DFT results

According to transition-state theory on r2SCAN+rVV10, the reaction OH* + BuNH2 → C4H10N* + H2O (BuNH2 = butylamine) on amorphous Al2O3 with 7.2 OH/nm² (10 Pa gas pressure, 1.11 nm² cell) (remark: not checked against measurements; one patch of a glass that a learned potential made; the slab has a lower form) has a k_B T² d ln k_des/dT for the gaseous product at 250 °C of 0.71 eV, a log10(ν_des / s⁻¹) of the gaseous product at 250 °C of 16.5 and a log10 k in s⁻¹ for the product desorption step at 250 °C of 9.7.
At the transition-state theory on rev-vdW-DF2//r2SCAN+rVV10 level, the reaction Ru(cymene)(chd) → Ru(cymene)* + chd (with one of the surface's OH pulled off it and onto the Ru in the product's settled form; Ru(cymene)(chd) = (1,3-cyclohexadiene)(p-cymene)ruthenium) on Cu2O(100) with a bridging OH density of 5.6 nm⁻², as a model of the native oxide on Cu (10 Pa gas pressure, 1.43 nm² cell) (remark: not checked against measurements; with estimated vibrations) shows a k_B T² d ln k_des/dT for the gaseous product at 250 °C of 0.62 eV and a log10 k in s⁻¹ for the product desorption step at 250 °C of 10.0.
According to transition-state theory on r2SCAN+rVV10, the reaction O-H* + HfCl4 → O-HfCl3* + HCl on wurtzite CoO(0001) with 5.7 bridging OH per nm² (a model of cobalt's native oxide) (1.40 nm² cell, gas at 10 Pa) (remark: not checked against measurements; other bonds change too; with estimated vibrations) has a k_B T² d ln k_des/dT for the gaseous product at 250 °C of 0.33 eV, a log10(ν_des / s⁻¹) of the gaseous product at 250 °C of 15.9 and a log10 k in s⁻¹ for the product desorption step at 250 °C of 12.7.
At the transition-state theory on rev-vdW-DF2//r2SCAN+rVV10 level, the reaction [C4H10O2Si]H* + MoCl5 → [C4H10O2Si]MoCl4* + HCl at a full inhibitor layer of butyltrihydroxysilane (bound by Si(nBu)(OH)3 + H* → SiC4H11O2* + H2O; 2.8 per nm²) on amorphous SiO2 with 4.1 OH/nm² (10 Pa gas pressure, 1.45 nm² cell) (remark: not checked against measurements; one patch of a glass that a learned potential made; the separated products may be too high; the slab has a lower form; with estimated vibrations) shows a k_B T² d ln k_des/dT for the gaseous product at 400 °C of 0.19 eV and a log10 k in s⁻¹ for the product desorption step at 400 °C of 12.9.
According to transition-state theory on r2SCAN+rVV10, the reaction N-H* + Ru(EtCp)(dmpd) → N-Ru(EtCp)* + Hdmpd (Ru(EtCp)(dmpd) = (2,4-dimethylpentadienyl)(ethylcyclopentadienyl)ruthenium) at a full inhibitor layer of butanal (bound by butanal → C4H8O*; 0.9 per nm²) on a-Si3N4 surface bearing 4.3 NH2 groups and 4.3 NH groups per nm² (10 Pa gas pressure, 1.16 nm² cell) (remark: not checked against measurements; its edge-sharing tetrahedra may be unusually reactive; one patch of a glass that a learned potential made; the slab has a lower form; with estimated vibrations) has a k_B T² d ln k_des/dT for the gaseous product at 250 °C of 0.80 eV, a log10(ν_des / s⁻¹) of the gaseous product at 250 °C of 20.1 and a log10 k in s⁻¹ for the product desorption step at 250 °C of 12.4.
According to transition-state theory on r2SCAN+rVV10, the reaction Ru(EtCp)* + H2 → RuH* + EtCpH on AlN(0001), with NH2 on three in four of the top Al atoms and NH3 on the rest, carrying the product of N-H* + Ru(EtCp)2 → N-Ru(EtCp)* + EtCpH (10 Pa gas pressure, 1.00 nm² cell) (remark: not checked against measurements; a structure isn't fully relaxed; the polar slab has an unscreened field; the precursor's own reaction is doubtful; the reference surface relaxed to a lower form) has a k_B T² d ln k_des/dT for the gaseous product at 250 °C of 2.49 eV, a log10(ν_des / s⁻¹) of the gaseous product at 250 °C of 18.9 and a log10 k in s⁻¹ for the product desorption step at 250 °C of -5.0.
At the transition-state theory on HSE06-D3(BJ)//r2SCAN+rVV10 level, the reaction O-H* + HfI4 → O-HfI3* + HI on W native oxide, modeled as a-WO3 with 4.1 OH/nm² (10 Pa gas pressure, 1.46 nm² cell) (remark: not checked against measurements; one patch of a glass that a learned potential made) shows a k_B T² d ln k_des/dT for the gaseous product at 250 °C of 0.42 eV and a log10 k in s⁻¹ for the product desorption step at 250 °C of 10.5.
According to transition-state theory on HSE06-D3(BJ)//r2SCAN+rVV10, the reaction O-H* + Mo(MeCp)(CO)2(NO) → O-Mo(CO)2(NO)* + MeCpH (Mo(MeCp)(CO)2(NO) = dicarbonyl(methylcyclopentadienyl)(nitrosyl)molybdenum) on amorphous TiO2 with 4.1 OH/nm² (10 Pa gas pressure, 1.46 nm² cell) (remark: not checked against measurements; one patch of a glass that a learned potential made) has a k_B T² d ln k_des/dT for the gaseous product at 250 °C of 1.02 eV and a log10 k in s⁻¹ for the product desorption step at 250 °C of 7.5.
At the transition-state theory on HSE06-D3(BJ)//r2SCAN+rVV10 level, the reaction O-H* + HfI4 → O-HfI3* + HI on hydroxylated m-ZrO2(-111) with 4.5 bridging OH/nm² (10 Pa gas pressure, 1.33 nm² cell) (remark: not checked against measurements; other bonds change too) shows a k_B T² d ln k_des/dT for the gaseous product at 250 °C of 0.66 eV and a log10 k in s⁻¹ for the product desorption step at 250 °C of 8.8.
At the transition-state theory on rev-vdW-DF2//r2SCAN+rVV10 level, the reaction [C4H9S]* + ZrCl4 → Cl* + [C4H9S]ZrCl3 at a full inhibitor layer of butanethiol (bound by BuSH → C4H9S* + ½ H2; 5.6 per nm²) on clean TiN(100) surface (10 Pa gas pressure, 1.78 nm² cell) (remark: not checked against measurements; in the adsorbed product the ligand only bridges to the surface; other bonds change too; the reference layer relaxed to a lower form; with estimated vibrations) shows a k_B T² d ln k_des/dT for the gaseous product at 250 °C of 0.73 eV and a log10 k in s⁻¹ for the product desorption step at 250 °C of 12.8.
According to transition-state theory on optB88-vdW//r2SCAN+rVV10, the reaction [C4H9S]* + MoO2Cl2 → Cl* + [C4H9S]MoO2Cl at a full inhibitor layer of butanethiol (bound by BuSH → C4H9S* + H*; 0.8 per nm²) on bare amorphous HfO2 (1.19 nm² cell, gas at 10 Pa) (remark: not checked against measurements; in the adsorbed product the ligand only bridges to the surface; one patch of a glass that a learned potential made; with estimated vibrations) has a k_B T² d ln k_des/dT for the gaseous product at 400 °C of 1.42 eV and a log10 k in s⁻¹ for the product desorption step at 400 °C of 9.6.
At the transition-state theory on HSE06-D3(BJ)//r2SCAN+rVV10 level, the reaction C2H3O2* + H2O → AcOH + OH* at a full inhibitor layer of acetic acid (bound by AcOH + OH* → C2H3O2* + H2O; 3.9 per nm²) on amorphous Ta2O5 with 4.7 OH/nm² (10 Pa gas pressure, 1.27 nm² cell) (remark: r2SCAN+rVV10 missed its lab check on layers' densities and losses; one patch of a glass that a learned potential made; the reference surface relaxed to a lower form; the slab has a lower form) shows a k_B T² d ln k_des/dT for the gaseous product at 250 °C of 1.33 eV, a log10 k in s⁻¹ for the product desorption step at 250 °C of 5.1 and a log10 of the reactive sticking probability at 250 °C of -4.6.
According to transition-state theory on rev-vdW-DF2//r2SCAN+rVV10, the reaction C5HF6O2* + H2 → Hhfac + H* at a full inhibitor layer of hexafluoroacetylacetone (enol) (bound by Hhfac → C5HO2F6* + ½ H2; 2.7 per nm²) on pristine Cu(111) (10 Pa gas pressure, 1.48 nm² cell) (remark: r2SCAN+rVV10 missed its lab check on layers' densities and losses) has a k_B T² d ln k_des/dT for the gaseous product at 250 °C of 0.52 eV and a log10 k in s⁻¹ for the product desorption step at 250 °C of 12.5.
According to transition-state theory on optB88-vdW//r2SCAN+rVV10, the reaction O-H* + Hf(NMe2)4 → O-Hf(NMe2)3* + HNMe2 (Hf(NMe2)4 = tetrakis(dimethylamido)hafnium) at a full inhibitor layer of (dimethylamino)trimethylsilane (bound by SiMe3(NMe2) + H* → SiC3H9* + C2H7N; 2.7 per nm²) on Mo native oxide, modeled as a-MoO3 with 4.1 OH/nm² (10 Pa gas pressure, 1.46 nm² cell) (remark: not checked against measurements; a surface atom is drawn up, over an unknown barrier; may be too low, as electrons probably enter the slab's coarsely sampled conduction band; one patch of a glass that a learned potential made; with estimated vibrations) has a k_B T² d ln k_des/dT for the gaseous product at 250 °C of 0.74 eV and a log10 k in s⁻¹ for the product desorption step at 250 °C of 11.6.